Simulation summary

Compound, Space group, Functional, V/N [Å³ per atom]
TiCu2, P6/mmm, r²SCAN+D3(BJ)-ATM, 12.8
Mg₃HgSSe₃, Pm, MACE-MPA-0 (machine-learned potential), 27.1
Cu₂SnTe₃, Imm2, WC, 28.8
V₆IrAu, Pm-3, r2SCAN, 13.8